crystal  symmetry  system  functional  remark  result
Pt3Hf3Ge2C  No. 119  in the Ti3Pt3Ge2C lattice  PET-OMAD-S (machine-learned potential)  -  lowest optical phonon at the zone centre (negative if imaginary) 19.56 cm⁻¹
LuRhAu2  P4/mmm  -  PET-OMat-S (machine-learned potential)  -  bulk modulus 138 GPa
HfZrB4  Immm  -  r²SCAN+D3(BJ)-ATM+SOC  -  formation energy -1.09 eV/atom
wurtzite cadmium(II) sulfide  -  at a pressure of 6 GPa  DFT-r2SCAN  -  change in volume -7.863 %
Ta2CO  No. 164  -  DFT-r2SCAN  -  density of states within about 0.2 eV of the Fermi level 0.345 states/eV per atom
SnGe7  I-42m  -  DFT-r2SCAN  -  density of states within about 0.4 eV of the Fermi level 0.410 states/eV per atom; highest zone-centre vibration of the computed cell 196.9 cm⁻¹
ScLaSi  No. 129  -  optB86b-vdW  -  volume 24.6 Å³/atom
Cu2GeSe3  Imm2  on the lattice of Cu2GeS3  DFT-r2SCAN  -  density of states within about 0.2 eV of the Fermi level 0.066 states/eV per atom
La2CoNiSe6  R-3  -  DFT-r2SCAN  without LO-TO splitting  highest zone-center phonon 205 cm-1
LaSb2O4Cl  P4/mmm  -  LDA (VWN)  -  electron effective mass 0.29 m_e
Ag5Ge  C2/m  -  DFT-r2SCAN  -  density of states within about 0.2 eV of the Fermi level 0.286 states/eV per atom
ZrLi2P2  No. 164  -  WC  -  lowest optical phonon at the zone centre (negative if imaginary) 180.3 cm⁻¹
ZnCdMgO3  No. 8  -  DFT-r2SCAN  -  lowest optical phonon at the zone centre (negative if imaginary) 88.91 cm⁻¹; mean lattice thermal conductivity at 300 K 17.30 W/(m K); mean lattice thermal conductivity at 300 K with a single isotope of each element 18.08 W/(m K)
ordered Sr0.5Ca0.5Bi2O4  No. 8  -  PET-OMAD-S+D3(BJ) (machine-learned potential)  -  lowest optical phonon at the zone centre (negative if imaginary) 37.04 cm⁻¹
BaSiF6 (barium silicofluoride)  No. 225  -  DFT-r2SCAN  without LO-TO splitting  highest zone-center phonon 707 cm-1
ordered Cs0.5K0.25Rb0.25CaSb  No. 107  under uniaxial strain of -0.5% in the [100] direction  vdW-DF-cx  -  energy relative to the unstrained cell 0.101 meV/atom; uniaxial stress, positive in tension -0.163 GPa